First-principles data

Crystal  Theory  Remark  SD over sites of the (+1/-1) CTL (hydridic H only at q = -1) [eV]
interstitial H in a-InGaZnO4 cooled at a rate of 3 K ps⁻¹  HSE  a learned potential made the glass; not checked against measurements; the RPA puts such levels lower in energy  0.15